Within HSE06 on r2SCAN geometries, an O atom (bonded to 2 In, 1 Ga and 1 Zn at 1.85 to 2.30 Å) in InGaZnO$_4$ with an amorphous structure (defect-free, melt-quenched sample 3) (remark: such values missed their lab check; a learned potential made the glass) is found to have an oxygen-17 quadrupolar coupling C_Q of -2.07 MHz.